## tetragonal RuSi2 [P4/mmm]
PBEsol+SOC results
density of states within about 0.2 eV of the Fermi level: 0.274 states/eV per atom

## Fe5Pt4Ni4 [I4/m]
MACE-MPA-0 (machine-learned potential) results
elastic constant C44: 118.7 GPa
Poisson's ratio (Hill average): 0.320
longitudinal speed of sound in a polycrystal: 4.829 km/s
transverse speed of sound in a polycrystal: 2.483 km/s
elastic Debye temperature: 351.9 K